Simulation summary

r2SCAN meta-GGA predicts that an YNi₄GaAl₂(112̄0) slab (R3̄m, rhombohedral) (slab thickness = 4.0 Å) has an electron work function of 4.34 eV. r2SCAN meta-GGA predicts that a Ta_Ga⁰ center in TaRuCoGa (F4̄3m, cubic) (32-atom supercell, referenced to the pure elements) has a ΔE_f of 0.61 eV. DFT (PBEsol) predicts that InBPSb (P3m1, trigonal) has an incompressibility of 77 GPa. DFT (PBEsol) gives the (110) surface of Zr4ZnIn (C2/m) (3.6 Å film) (remark: doubtful) a density of states within about 0.2 eV of the Fermi energy of 1.008 states/eV per atom. HSE06 hybrid DFT gives a V_Mg⁰ center (12-fold site) in Mg₆CuGa₂ (P6̄2m, hexagonal) (simulation box of 27 atoms) a density of states within about 0.4 eV of the Fermi energy of 0.321 states/eV per atom. r2SCAN+D4 predicts that BaCa₂Mg₂In₂ (R3̄m, rhombohedral) has a density of states within about 0.2 eV of the Fermi energy of 0.365 states/eV per atom. HSE06 hybrid DFT predicts that a (001)-oriented slab of Ag₂Cu₃Al (thickness: approx. 13 Å, indexing: ordered cell, substitution: Pt for outermost Ag) has an electron work function of 4.85 eV. DFT (PBEsol) predicts that an As_Pd center in PdNiGe (P4/nmm, tetragonal) (on 1 of 8 sublattice sites) has a substitutional energy of 2.31 eV. HSE06 hybrid DFT predicts that a Snᵢ⁰ center in Ag₄GaSn (C2/m, monoclinic) (simulation box of 24 atoms) has a density of states within about 0.4 eV of the Fermi energy of 0.240 states/eV per atom. DFT-LDA predicts that a Sb_S center (site 3 of 3) in Pb₆S₅Se (Pmmm, orthorhombic) (on 1 of 10 sublattice sites) (remark: doubtful) has a M_tot per cell of 0.040 Bohr magnetons and a max. atomic spin moment m_s of 0.018 Bohr magnetons. DFT-LDA gives a Sr₂HfSnO₆(100) slab (I4/m, tetragonal) (slab thickness = 11.4 Å) (remark: doubtful: it includes the strain energy of another functional's geometry) a γ_surf of 1.52 J/m2. r2SCAN+D3(BJ) predicts that Ta₂CdBr₆ (C2/m, monoclinic) has a density of states within about 0.4 eV of the Fermi energy of 0.402 states/eV per atom.